Simulation summary

With r²SCAN+rVV10, we obtain for monoclinic Tl₂PaU₂Se₆ (thallium protactinium uranium selenide) (C2/m) an electron mass (along b) of 1.2 m_e, an electron mass (along a) of 1.6 m_e and an electron mass (normal to the ab plane) of 12 m_e.
Calculations on monoclinic Cs₂GeOSeS (C2/m) with r²SCAN+rVV10 yield an electron mass (along a) of 0.34 m_e, an electron mass (normal to the ab plane) of 0.41 m_e and an electron mass (along b) of 0.74 m_e.
Calculations on CaPbZn2F8 (I-4) with DFT-r2SCAN yield an electron mass (in the ab plane) of 1.2 m_e and an electron mass (along c) of 6.2 m_e.
Calculations on orthorhombic Li₂PdP₂O₇ (Imma) with DFT-r2SCAN yield an electron mass (along c) of 2.9 m_e and an electron mass (along a) of 3.4 m_e.
Calculations on hexagonal BaAgP (barium silver phosphide) (P6̄m2) with r²SCAN+rVV10 yield an electron mass (in the ab plane) of 1.7 m_e and an electron mass (along c) of 1.0 m_e.
With r²SCAN+U, we obtain for trigonal CaCo₂F₆ (calcium cobalt fluoride) (P3̄1m) an electron mass (along c) of 41 m_e.
With DFT-r2SCAN, we obtain for trigonal KIrAsO₆ (P312) an electron mass (in the ab plane) of 1.2 m_e and an electron mass (along c) of 13 m_e.
Calculations on C32H28CaO14PbS4 (C2/m) with r²SCAN+rVV10 yield an electron mass (at 12° from the normal to the ab plane) of 2.0 m_e, an electron mass (along b) of 14 m_e and an electron mass (at 12° from a) of 21 m_e.
Calculations on monoclinic Sr₂Cu(PO₄)₂ (C2/m) with DFT-r2SCAN yield an electron mass (along b) of 6.1 m_e and an electron mass (at 3° from a) of 14 m_e.
With r²SCAN+rVV10, we obtain for Cs2TaAt6 (I4/mmm) an electron mass (in the ab plane) of 1.8 m_e and an electron mass (along c) of 0.96 m_e.
With DFT-r2SCAN, we obtain for YBiO3 (C2/c) an electron mass (at 10° from [10−1]) of 0.49 m_e, an electron mass (along b) of 0.77 m_e and an electron mass (at 9° from [101]) of 0.99 m_e.
Calculations on trigonal KSrAsCl₆ (P312) with r²SCAN+rVV10 yield an electron mass (in the ab plane) of 2.4 m_e and an electron mass (along c) of 1.2 m_e.
With DFT-r2SCAN, we obtain for orthorhombic CuB₄O₇ (Cmcm) an electron mass (along a) of 8.8 m_e, an electron mass (along c) of 9.9 m_e and an electron mass (along b) of 24 m_e.
Calculations on trigonal BaSiTeO₆ (P312) with DFT-r2SCAN yield an electron mass (in the ab plane) of 0.50 m_e and an electron mass (along c) of 0.90 m_e.
Calculations on monoclinic Na₄CuAuAs₂ (sodium copper gold arsenide) (C2/m) with DFT-r2SCAN yield an electron mass (at 7° from c) of 0.10 m_e, an electron mass (along b) of 0.79 m_e and an electron mass (at 7° from the normal to the bc plane) of 0.93 m_e.
With r²SCAN+U, we obtain for CrV(PO4)2 (P1) an electron mass (at 19° from c) of 8.7 m_e and an electron mass (at 12° from [01−1]) of 22 m_e.